We ran r²SCAN on CaYGe2 (space group C2/m) and found that its density is 4.78 g/cm^3, its cohesive energy is 4.31 eV/atom and its total DOS at the Fermi energy is 0.399 per eV per atom.

We ran HSE06 on VSbO5 (space group P2_1/m) and found that its theoretical Eg^dir is 4.15 eV and its theoretical Eg^SOC is 3.74 eV.

When W2ReSi (space group P4/nmm) is calculated with r²SCAN, the E_form is -0.13 eV/atom.

We ran r²SCAN+rVV10 on Sr9As16Te9 (space group Pmn21) and found that its modulus of elasticity in shear is 11 GPa and its Young's modulus of elasticity is 31 GPa.